wurtzite AlN with Mg on 25% of the cation sites and Ge on 25% of the cation sites, stress-free, one quasi-random Al24Mg12Ge12N48 cell, lowest unconstrained path found for polarization reversal in 48 formula units by r2SCAN+rVV10 (remark: not checked against measurements) -> ferroelectric switching barrier 93.4 meV per formula unit
substrate-free ZrO2 film with a thickness of 5 cation layers, cut parallel to the (111) plane of the polar Pca21 crystal, bulk P along [001], HCl surface density of 1 per 46 Å² on each of the two faces by r2SCAN+rVV10 (remark: not checked against measurements; it may have no barrier to the lower form; sensitive to the arrangement of H; only metastable; the k-mesh can miss a band edge) -> depth of the bulk conduction band minimum below the vacuum level of the positive polar face 3.15 eV
a-In-Ga-O (cation ratio In:Ga = 1:5), Ga atom (neighbours O at 1.87, 1.93, 1.97 and 2.02 Å; H at 1.67 Å; nearest metal Ga at 2.82 Å; 1.67 Å from the defect) at an O vacancy with two H 3.9 and 4.1 Å away (charge 0; as two H on metals; the missing O was bonded to 3 Ga; the metals nearest to the vacant site are Ga at 2.1 Å, Ga at 2.1 Å, Ga at 2.8 Å, Ga at 2.9 Å and Ga at 2.9 Å) by LAK ΔSCF on r2SCAN geometries (remark: not checked against measurements; a learned potential made the glass; includes a lasting rearrangement of the glass) -> ΔEB(Ga 2p) with respect to the pristine-film Ga average -0.27 eV
a-In-Zn-O (cation ratio In:Zn = 1:3), O atom (bonded to 4 Zn; 3.44 Å from the defect) at an O vacancy (charge +2; the missing O was bonded to 4 Zn; nearest metals Zn at 2.2 Å, Zn at 2.4 Å, Zn at 2.5 Å, Zn at 2.8 Å and Zn at 3.5 Å) by HSE06 on r2SCAN geometries (remark: such values missed their lab check; a learned potential made the glass) -> ¹⁷O NMR quadrupolar coupling parameter C_Q -1.49 MHz
Cu (space group Fm-3m), germanium impurity atom on the (111) facet, unreconstructed stepped (332) slab, type-B close-packed step edge with a triangular microfacet, terraces 11.7 Å across, terrace-adsorbed Ge in the fcc hollow position, 7.6 Å of step per adatom by PBEsol -> height h above the ideal (unrelaxed) terrace 1.77 Å, shortest Ge-Cu interatomic distance 2.37 Å
the aqueous cleavage of the Si-As bond of SiH2(OH)-AsH2 (a cluster model of arsenic-doped silicon) by OH⁻ with N(CH3)4⁺, 3 further explicit waters, etchant at 1 mol/L, its parts already together, associative path by r2SCAN-D4/SMD//B3LYP-D4 (remark: this method missed its lab check) -> Gibbs energy change ΔG for forming the prereaction complex from the separated reactants at 25 °C -23.7 kJ mol⁻¹, G_rel of the Si–O bond-forming, H-transfer transition state TS1 (25 °C, zero at separated reactants) 32.0 kJ mol⁻¹, ΔG(INT1, adduct) at 25 °C relative to separated reactants -3.4 kJ mol⁻¹, relative Gibbs energy ΔG of INT2 (bond cleaved, incoming group bound to the central atom, 25 °C, separated reactants as zero) -40.8 kJ mol⁻¹, ΔG(TS3, H transfer) vs. separated reactants at 25 °C -40.0 kJ mol⁻¹, free energy of the product complex with respect to the isolated reactants at 25 °C -74.5 kJ mol⁻¹
the aqueous cleavage of the Ge-Ge bond of GeH2-Ge on an edge of a ten-atom cage cut from germanium and capped with H, as on a (100) face (a cluster model of germanium) by HF2⁻, 3 further explicit waters, etchant at 1 mol/L, direct path with no adduct by ωB97M-V/SMD//B3LYP-D4 (remark: this method missed its lab check) -> Gibbs energy change ΔG for forming the prereaction complex from the separated reactants at 25 °C 24.1 kJ mol⁻¹, ΔG(INT) relative to isolated reactants (bond cleaved, new group on central atom, T = 25 °C) 127.8 kJ mol⁻¹, relative free energy of the second transition structure (H transfer) at 25 °C, with the sum of the isolated reactants set to zero 134.1 kJ mol⁻¹, free energy of the product complex with respect to the isolated reactants at 25 °C 36.7 kJ mol⁻¹
AlN(10-10), with one NH2 on each top Al and one H on each top N, band of the antisymmetric Al-N stretch of NH bonded to three Al (2 modes per cell) at the reacting site after the step N-H* + N-Hf(NH2)3* → (N)2Hf(NH2)2* + NH3 (earlier: HfCl4 binds at N-H and loses Cl as HCl, then NH3 replaces the grafted group's Cl with NH2, releasing HCl (three times)), 0.9 nm² cell by PBEsol (remark: not checked against measurements; the product may have lower forms; less sure, as it couples to atoms that were held) -> integrated IR absorption intensity per cell, polarised along the surface normal 2.5 km/mol
amorphous In3GaZn2O8 with an amorphous Al2O3 overlayer, In atom (bonded to 5 O at 2.06 to 2.31 Å and 1 F at 2.27 Å; bonded to the added F; 6.6 Å into the amorphous In3GaZn2O8 from the other interface) at an O vacancy with added 2 F (charge 0; 6.6 Å into the amorphous In3GaZn2O8 from the interface) in a stack by HSE06 ΔSCF (remark: atoms' shifts narrowly missed their lab check; one small model of the interface; includes a wider rearrangement of the stack) -> In 3d chemical shift relative to the same atom in the absence of the defect 0.42 eV
As DB (AsGaIn back-bonded) near Al2O3/In0.5Ga0.5As(001) with As termination, 1.4 Å into the In0.5Ga0.5As from interface 2, the lower As-terminated (001) face of In0.5Ga0.5As against Al2O3, total charge 0, reaction: among the atoms of As• + H2S, a step that forms As-S by HISS (remark: one path at one site in one model; a more direct path may be much lower; a doubtful saddle; no saddle lies above both ends; not checked against measurements) -> Ea,rev 0.28 eV
clean Si(100)-p(2×2) buckled-dimer surface after addition of 10.2 H atoms per nm², recoil ejection of H from the surface, H knocked outward at 0° to the surface normal, no atom higher, 1 H-Si bond to the substrate, 1.18 nm² supercell at 0 K by r2SCAN molecular dynamics (remark: this method missed its lab check on differences between elements' cohesive energies) -> critical recoil energy 3.60 eV, threshold recoil energy normalized to the frozen-atom removal energy 1.03
amorphous multicomponent oxide with In, Ga and Zn cations in a mole ratio of 5:1:3, O atom (bonded to 2 In and 1 Zn; 3.06 Å from the defect) at an O vacancy with one H 2.5 Å away (charge -1; as H on metal; the missing O was bonded to 3 In and 1 Zn; the metals nearest to the vacant site are In at 1.6 Å, In at 1.8 Å, Zn at 2.7 Å, In at 2.7 Å and In at 3.3 Å) by HSE06 on r2SCAN geometries (remark: such values missed their lab check; a learned potential made the glass; metals trap two of the electrons, and in HSE06 such forms are almost never as stable as charge +1) -> ¹⁷O NMR quadrupolar coupling parameter C_Q 4.72 MHz
Nb in place of one Ti atom in the top plane of the Ti(0001) surface by BEEF-vdW on rescaled rev-vdW-DF2 geometries (remark: the same calculation in rev-vdW-DF2 missed its lab check on pure metals; magnetic, but relaxed without spin) -> reaction energy ΔE for host + Nb(s) → Nb-substituted host + Ti(s) 0.34 eV
ScAl (space group Pm-3m), Ag migration by the vacancy mechanism, on Al's site, paired with a vacancy of Al, rich limits set by the pure elements or spontaneous vacancies, ignoring other compounds by PBEsol on r2SCAN geometries (remark: the same calculation in r2SCAN missed its lab check; the whole cell distorts, so it may depend on the cell's size; an upper bound; diffusion in real samples may be far faster) -> Ea for diffusion, equilibrium cv, Sc-rich 3.14 eV, Ea for diffusion, equilibrium cv, Al-rich 4.07 eV
the reaction AlH(iPr-amd)* → AlH* + iPr-amd* on Al-terminated Ni2Al3(10-11), iPr-amd: N,N'-diisopropylacetamidinate by harmonic transition-state theory on rev-vdW-DF2 (remark: this method missed its lab check on barriers) -> base-10 logarithm of the forward reaction rate constant in s⁻¹ at 200 °C -0.5, base-10 logarithm of the forward reaction rate constant in s⁻¹ at 300 °C 1.9, base-10 logarithm of the forward reaction rate constant in s⁻¹ at 400 °C 3.6, log10(k_rev/s⁻¹) at 300 °C, per site at unit coverages -0.2
amorphous multicomponent oxide with In, Ga and Zn cations in a mole ratio of 1:3:6, O atom (bonded to 2 Ga and 1 Zn; 3.08 Å from the defect) at an O vacancy (charge +2; the missing O was bonded to 4 Zn; nearest metals Zn at 2.4 Å, Zn at 2.8 Å, Zn at 3.0 Å, Zn at 3.1 Å and Ga at 3.6 Å) by r²SCAN (remark: not checked against measurements; a learned potential made the glass; includes a lasting rearrangement of the glass; without the cell's charged background, about 0.2 eV higher per unit of positive charge; with the core hole its sign may differ) -> initial-state O 1s core-level binding energy shift relative to the O average in the defect-free film 0.62 eV, initial-state chemical shift of the O 1s XPS binding energy from the same atom's defect-free value 0.17 eV
a single W adatom on Al(111) with In in a quarter of its top layer by r2SCAN+rVV10 (remark: functionals disagree on its spin; the added element's arrangement is assumed) -> closest Al separation at the diffusion saddle point (lowest-barrier hop) 2.38 Å, vertical distance above the clean surface's outermost atom at the saddle of the minimum-barrier hop 0.48 Å, unsigned Hirshfeld spin moment of the adatom in the transition state for the easiest hop 1.48 Bohr magnetons
gaseous InF2(NH2), name: amidodifluoroindium by binary-encounter-Bethe (BEB) theory on G0W0 levels//ωB97X-D3(BJ) (remark: this method missed its lab check) -> maximum total EI cross section 9.05 Å²
β-ZrF4 (-111) surface, ligand transfer F* + BBr3 → Br* + BFBr2, which hands Br to a top Zr atom (originally bonded to 6 F), A = 1.80 nm² per surface cell by ωB97M-V//r2SCAN+rVV10 (remark: not checked against measurements) -> adsorption energy of the reactant in the initial state, negative when bound -0.58 eV, energy of reaction between the separated reactants and the separated products -0.40 eV, final-state energy before desorption, relative to the separated reactants -0.91 eV, energy to desorb the gaseous product 0.50 eV
Ta2Si (space group I4/mcm), unsupported 1.16-nm-thick nanosheet with (110) faces, made, 11 atomic layers, Ta termination top and bottom, bulk-truncated d12(Ta–Si) = 0.75 Å by RPBE on rescaled r2SCAN geometries (remark: this method missed its lab check on elements' work functions) -> workfunction ϕ 3.87 eV
short-circuited metal-ferroelectric-metal capacitor of P4mm KNbO3(001) with SrO-terminated SrNbO3(001) as the metal, 17 cation planes thick, ending in NbO2, cubic perovskite SrNbO3 strained to fit the film, started as one domain, polarity named as it started by r2SCAN+rVV10 (remark: not checked against measurements; the film split into two opposed domains, so its polarization and field are only means; sensitive to the k-mesh; carriers spilled into the film in r2SCAN+rVV10, so barriers and fields reflect a pinned band edge, not the interface; rough, as the potential in the film isn't linear) -> electric displacement field (D) at the film midplane 12.6 μC cm⁻²
a-In-Zn-O (cation ratio In:Zn = 1:5), O atom (bonded to 1 In and 3 Zn at 1.96 to 2.16 Å), defect-free, melt-quenched sample 4 by r2SCAN with semicore states (remark: such values missed their lab check; a learned potential made the glass) -> ¹⁷O NMR quadrupolar coupling parameter C_Q -3.21 MHz
Si3N4 on the polar faces of Al0.25Ga0.75N, N atom (bonded to 2 Al at 1.83 to 1.84 Å and 2 Ga at 1.91 to 2.20 Å; 2.5 Å from the defect's centre; 1.5 Å into the Al0.25Ga0.75N from the interface at the N face (000-1) of Al0.25Ga0.75N) at an N vacancy (charge -1; 3.3 Å into the Al0.25Ga0.75N from the interface at the N face (000-1) of Al0.25Ga0.75N) in a stack by r2SCAN ΔSCF on HSE06 geometries (remark: atoms' shifts narrowly missed their lab check; one small model of the interface) -> N 1s chemical shift relative to the same atom in the absence of the defect -1.89 eV
surface reaction CF3_ads → CF2_ads + F_ads on single-crystal Ir(100) by harmonic transition-state theory on r2SCAN+rVV10//rev-vdW-DF2 (remark: the same calculation in rev-vdW-DF2 missed its lab check on barriers) -> base-10 logarithm of the forward reaction rate constant in s⁻¹ at 200 °C 9.9, base-10 logarithm of the forward reaction rate constant in s⁻¹ at 300 °C 10.4, base-10 logarithm of the forward reaction rate constant in s⁻¹ at 400 °C 10.7, log10(k_rev/s⁻¹) at 300 °C, per site at unit coverages 6.1
reactant complex of the gas-phase protolysis TaH3Cp2 + HCOOH → TaH3(HCOO)Cp + CpH, spin-zero state by ωB97X-D3(BJ) -> distance between the Ta and C atoms whose bond is broken in the reaction 2.38 Å, bond order (Mayer) of the Ta–C bond broken on going from reactants to products 2.05, distance between the H and O atoms whose bond is broken in the reaction 1.00 Å, bond order (Mayer) of the H–O bond broken on going from reactants to products 0.86, Ta-O internuclear distance for the bond formed in going from reactants to products 3.98 Å, MBO of the Ta–O bond that forms in the reaction 0.02
amorphous multicomponent oxide with In, Ga and Zn cations in a mole ratio of 3:2:1, O atom (neighbours Ga at 1.86 Å (which has 4 O), Ga at 1.98 Å (5 O), In at 2.18 Å (6 O), In at 2.26 Å (5 O); 3.97 Å from the defect) at an O vacancy (charge 0; the missing O was bonded to 2 In and 1 Ga; nearest metals In at 1.7 Å, In at 1.9 Å, Ga at 2.6 Å, Ga at 3.1 Å and Ga at 3.4 Å), broadened by 1 eV, energy scale aligned to the experimental peak of ZnO by r2SCAN with a full core hole (remark: not checked against measurements; a learned potential made the glass) -> absolute height of the 1st of 3 peaks in the oxygen K-edge absorption spectrum 1.19 Mb, maximum cross-section σ_max of O K-edge absorption peak 2 of 3 0.74 Mb, oxygen K-edge X-ray absorption cross section at peak 3 of 3 0.74 Mb
InAl3P4 (space group P-43m), Ce on Al's site, an ordered alloy, in the growth that favours it most, with chemical potentials relative to the elements of -2.81 eV for Ce and -0.74 eV for Al by r2SCAN with HSE06 band edges (remark: not checked against measurements) -> formation energy (charge +1, Fermi level at VBM) 1.84 eV, formation energy (charge 0, Fermi level at VBM) 2.41 eV, defect formation energy at mid-gap 2.41 eV
monoclinic HfO2 (space group P21/c), Si on Hf's site next to Y on Hf's site, charge 0, spin 1/2, about C1 symmetry, nucleus: Si with 5 O at 1.67 to 1.84 Å, part of the defect, 2.95 Å from the atom with the most spin by DD-PBE0 on HSE06 geometries (remark: a lower, rearranged state exists; the isotropic part lacks core polarization) -> A_iso(²⁹Si) 17.2 MHz, ²⁹Si dipolar hyperfine coupling T (A∥ = a_iso + 2T) -0.38 MHz
amorphous In-Zn oxide (In:Zn = 5:1), O atom (neighbours Zn at 2.06 Å (which has 4 O), In at 2.17 Å (5 O), In at 2.22 Å (6 O), In at 2.33 Å (5 O); 2.49 Å from the defect) at an O vacancy (charge 0; the missing O was bonded to 3 In and 1 Zn; nearest metals In at 2.1 Å, Zn at 2.1 Å, In at 2.1 Å, In at 2.4 Å and In at 3.8 Å) by r2SCAN with a full core hole (remark: such values missed their lab check; a learned potential made the glass; it may ionize in a larger cell) -> O K-edge XAS onset shift vs. the same atom in the defect-free structure -0.19 eV, O K-edge NEXAFS centroid shift referenced to the same atom without the defect -0.41 eV
intergranular diffusion of titanium along the Σ5(310)[001] symmetrical tilt boundary of bcc tungsten by r²SCAN (remark: this method missed its lab check) -> migration energy of the Ti–vacancy pair on W sites along [001] 2.37 eV, migration energy of the Ti–vacancy pair on W sites along [1-30] 2.49 eV, Ti interstitial(cy) migration barrier along [001] 0.91 eV, Ti interstitial(cy) migration barrier along [1-30] 0.91 eV
grain boundary diffusion of N along the Σ5 (210)[001] symmetric tilt grain boundary in fcc Au by RPBE (remark: the same calculation in r2SCAN missed its lab check) -> relative stability of substitutional N (energy above the lowest-energy N state there) 0.07 eV, energy of the N interstitial relative to the lowest-energy N configuration there 0.00 eV
the aqueous cleavage of the Si-Si bond of SiF3-Si(OH)3 (a cluster model of silicon) by HF, 3 further explicit waters, etchant at 1 mol/L, associative path by r2SCAN-D4/SMD//B3LYP-D4 (remark: this method missed its lab check; the change with temperature is unreliable) -> log10 of the reaction rate per bond in 1/s from the Eyring equation at 80 °C with 1 M etchant -2.4